Calculated properties

- cubic yttrium oxide [Ia-3, no. 206], vacancy–nitrogen defect pair (Va<sub>Y</sub>–N<sub>O</sub>), charge 0, spin 1, on the Y site with 6 O at a mean 2.28 Å, about C1 symmetry, nucleus: O with 3 Y at 2.13 to 2.24 Å, 3.56 Å from the atom with the most spin: HSE06 hybrid DFT isotropic hyperfine interaction with the oxygen-17 nucleus -0.76 MHz, ¹⁷O anisotropic hfi parameter (A∥ − a)/2 -0.58 MHz, nuclear quadrupole coupling constant of ¹⁷O -0.79 MHz, EFG asymmetry (V<sub>xx</sub> − V<sub>yy</sub>)/V<sub>zz</sub> 0.76, net unpaired spin inside the atomic Voronoi polyhedron 0.006 electrons, p-orbital spin population in the atom's PAW sphere 0.005 electrons
- hexagonal La2O3 [P-3m1], Co on La's site, charge 0, spin 2, about Cs symmetry, nucleus: O with 1 Co at 1.95 Å and 3 La at 2.35 to 2.36 Å, 1.95 Å from the atom with the most spin: PBEsol on HSE06 geometries isotropic hyperfine interaction with the oxygen-17 nucleus -12.1 MHz, ¹⁷O anisotropic hfi parameter (A∥ − a)/2 -4.74 MHz, nuclear quadrupole coupling constant of ¹⁷O -3.32 MHz, net unpaired spin inside the atomic Voronoi polyhedron 0.199 electrons
- monoclinic zirconia, niobium at the zirconium position, charge 0, spin 1/2, about C1 symmetry, nucleus: O with 3 Zr at 2.16 to 2.28 Å and 1 Nb at 2.17 Å, 2.17 Å from the atom with the most spin: HSE06 hybrid DFT isotropic hyperfine interaction with the oxygen-17 nucleus 1.55 MHz, ¹⁷O anisotropic hfi parameter (A∥ − a)/2 -3.73 MHz, nuclear quadrupole coupling constant of ¹⁷O -1.14 MHz, EFG asymmetry (V<sub>xx</sub> − V<sub>yy</sub>)/V<sub>zz</sub> 0.28, net unpaired spin inside the atomic Voronoi polyhedron 0.032 electrons, p-orbital spin population in the atom's PAW sphere 0.007 electrons
- monoclinic HfO2 [P21/c], La on Hf's site next to Zr on Hf's site, charge +2, spin 3/2, about C1 symmetry, nucleus: O with 2 Hf at 2.05 to 2.11 Å, 1 O at 2.10 Å and 1 La at 2.34 Å, 6.03 Å from the atom with the most spin: HSE06 hybrid DFT isotropic hyperfine interaction with the oxygen-17 nucleus -19.2 MHz, ¹⁷O anisotropic hfi parameter (A∥ − a)/2 -26.9 MHz, nuclear quadrupole coupling constant of ¹⁷O -8.16 MHz, EFG asymmetry (V<sub>xx</sub> − V<sub>yy</sub>)/V<sub>zz</sub> 0.31, net unpaired spin inside the atomic Voronoi polyhedron 0.487 electrons, s-orbital spin population in the atom's PAW sphere 0.010 electrons
- α-quartz germanium dioxide, vacancy–fluorine defect pair (Va<sub>O</sub>–F<sub>O</sub>), charge 0, spin 1/2, about C1 symmetry, nucleus: O with 2 Ge at 1.76 to 1.77 Å, 4.38 Å from the atom with the most spin: DD-PBE0 on HSE06 geometries (remark: this charge is never the stable one) isotropic hyperfine interaction with the oxygen-17 nucleus -71.9 MHz, ¹⁷O anisotropic hfi parameter (A∥ − a)/2 -4.65 MHz, nuclear quadrupole coupling constant of ¹⁷O -7.10 MHz, net unpaired spin inside the atomic Voronoi polyhedron 0.048 electrons
- rutile (titanium dioxide), manganese at the titanium position, charge 0, spin 3/2, about D2h symmetry, nucleus: O with 1 Mn at 1.90 Å and 2 Ti at 1.93 to 2.00 Å, 1.9 Å from the atom with the most spin, mean of 4 alike: r2SCAN on HSE06 geometries (remark: in a test radical the isotropic part was over 25% off the all-electron value) isotropic hyperfine interaction with the oxygen-17 nucleus -1.32 MHz, ¹⁷O anisotropic hfi parameter (A∥ − a)/2 2.81 MHz
- β-Ga2O3 [C2/m], Be on Ga's site next to Fe on Ga's site, charge -1, spin 5/2, on the Ga site with 4 O at a mean 1.84 Å and the Ga site with 6 O at a mean 2.00 Å, about C1 symmetry, nucleus: O with 3 Ga at 1.87 to 2.08 Å and 1 Fe at 2.13 Å, 2.13 Å from the atom with the most spin: r2SCAN on HSE06 geometries (remark: in a test radical the isotropic part was over 25% off the all-electron value) isotropic hyperfine interaction with the oxygen-17 nucleus -10.7 MHz, ¹⁷O anisotropic hfi parameter (A∥ − a)/2 -2.64 MHz
- rutile tin dioxide [P4<sub>2</sub>/mnm, no. 136], gallium–fluorine defect pair (Ga<sub>Sn</sub>–F<sub>O</sub>), charge +1, spin 1/2, about Cs symmetry, nucleus: O with 1 Ga at 1.97 Å and 2 Sn at 2.09 to 2.10 Å, 2.77 Å from the atom with the most spin, mean of 2 alike: r2SCAN on HSE06 geometries (remark: in a test radical the isotropic part was over 25% off the all-electron value) isotropic hyperfine interaction with the oxygen-17 nucleus -6.97 MHz, ¹⁷O anisotropic hfi parameter (A∥ − a)/2 -9.14 MHz
- low quartz (silica), sulfur–arsenic defect pair (S<sub>O</sub>–As<sub>Si</sub>), charge 0, spin 1/2, about C1 symmetry, nucleus: O with 1 Si at 1.62 Å and 1 As at 1.75 Å, 3.03 Å from the atom with the most spin: PBEsol on HSE06 geometries isotropic hyperfine interaction with the oxygen-17 nucleus -24.1 MHz, ¹⁷O anisotropic hfi parameter (A∥ − a)/2 -2.65 MHz, nuclear quadrupole coupling constant of ¹⁷O -7.33 MHz, net unpaired spin inside the atomic Voronoi polyhedron 0.014 electrons
- ordered Hf<sub>0.5</sub>Zr<sub>0.5</sub>O<sub>2</sub> [Pc, no. 7], vacancy–tungsten defect pair (Va<sub>O</sub>–W<sub>Hf</sub>), polar orthorhombic phase, Hf and Zr in alternate (001) planes, charge +3, spin 1/2, on the O site with 2 Hf and 2 Zr at a mean 2.19 Å, about C1 symmetry, nucleus: O with 1 W at 1.95 Å, 2 Zr at 2.12 to 2.32 Å and 1 Hf at 2.64 Å, 1.95 Å from the atom with the most spin: PBEsol on HSE06 geometries isotropic hyperfine interaction with the oxygen-17 nucleus 1.61 MHz, ¹⁷O anisotropic hfi parameter (A∥ − a)/2 -7.23 MHz, nuclear quadrupole coupling constant of ¹⁷O 1.85 MHz, net unpaired spin inside the atomic Voronoi polyhedron 0.059 electrons
- α-alumina [R-3c, no. 167], hydrogen–yttrium defect pair (H<sub>i</sub>–Y<sub>Al</sub>), charge 0, spin 1/2, about C1 symmetry, nucleus: O with 3 Al at 1.87 to 1.94 Å, 1 H at 2.03 Å and 1 Y at 2.29 Å, 2.03 Å from the atom with the most spin: HSE06 hybrid DFT (remark: this charge is never the stable one) isotropic hyperfine interaction with the oxygen-17 nucleus -47.1 MHz, ¹⁷O anisotropic hfi parameter (A∥ − a)/2 -11.9 MHz, nuclear quadrupole coupling constant of ¹⁷O 2.91 MHz, EFG asymmetry (V<sub>xx</sub> − V<sub>yy</sub>)/V<sub>zz</sub> 0.74, net unpaired spin inside the atomic Voronoi polyhedron 0.065 electrons, s-orbital spin population in the atom's PAW sphere 0.006 electrons
- bixbyite indium oxide [Ia-3, no. 206], arsenic at the oxygen position, charge +2, spin 1/2, about C1 symmetry, nucleus: O with 1 As at 1.79 Å and 2 In at 2.23 to 2.24 Å, 1.79 Å from the atom with the most spin: HSE06 hybrid DFT (remark: this charge is never the stable one) isotropic hyperfine interaction with the oxygen-17 nucleus -9.10 MHz, ¹⁷O anisotropic hfi parameter (A∥ − a)/2 -15.0 MHz, nuclear quadrupole coupling constant of ¹⁷O -7.03 MHz, EFG asymmetry (V<sub>xx</sub> − V<sub>yy</sub>)/V<sub>zz</sub> 0.78, net unpaired spin inside the atomic Voronoi polyhedron 0.079 electrons, s-orbital spin population in the atom's PAW sphere 0.002 electrons
- zirconium silicate [I4<sub>1</sub>/amd, no. 141], vacancy–fluorine defect pair (Va<sub>O</sub>–F<sub>O</sub>), charge -2, spin 1/2, about Cs symmetry, nucleus: O with 1 Si at 1.63 Å and 2 Zr at 2.06 to 2.34 Å, 2.34 Å from the atom with the most spin, mean of 2 alike: DD-PBE0 on HSE06 geometries isotropic hyperfine interaction with the oxygen-17 nucleus -0.63 MHz, ¹⁷O anisotropic hfi parameter (A∥ − a)/2 -2.22 MHz, nuclear quadrupole coupling constant of ¹⁷O -3.47 MHz, net unpaired spin inside the atomic Voronoi polyhedron 0.020 electrons
- MgO [Fm-3m], N on O's site next to N on O's site, charge +1, spin 1/2, about D2h symmetry, nucleus: O with 6 Mg at 2.05 to 2.19 Å, 2.78 Å from the atom with the most spin, mean of 4 alike: HSE06 hybrid DFT (remark: this charge is never the stable one) isotropic hyperfine interaction with the oxygen-17 nucleus 3.16 MHz, ¹⁷O anisotropic hfi parameter (A∥ − a)/2 -1.69 MHz, net unpaired spin inside the atomic Voronoi polyhedron 0.008 electrons, p-orbital spin population in the atom's PAW sphere 0.006 electrons
- hafnium silicate [I4<sub>1</sub>/amd, no. 141], bismuth at the hafnium position, charge 0, spin 1/2, about D2d symmetry, nucleus: O with 1 Si at 1.62 Å and 2 Hf at 2.09 to 2.29 Å, 4.57 Å from the atom with the most spin, mean of 4 alike: PBEsol on HSE06 geometries isotropic hyperfine interaction with the oxygen-17 nucleus -5.42 MHz, ¹⁷O anisotropic hfi parameter (A∥ − a)/2 -3.23 MHz, net unpaired spin inside the atomic Voronoi polyhedron 0.019 electrons
- B4 zinc oxide, tellurium at the oxygen position, charge +1, spin 1/2, about C1 symmetry, nucleus: O with 4 Zn at 1.95 to 1.99 Å, 3.42 Å from the atom with the most spin: DD-PBE0 on HSE06 geometries isotropic hyperfine interaction with the oxygen-17 nucleus -11.6 MHz, ¹⁷O anisotropic hfi parameter (A∥ − a)/2 -5.82 MHz, nuclear quadrupole coupling constant of ¹⁷O -1.07 MHz, net unpaired spin inside the atomic Voronoi polyhedron 0.036 electrons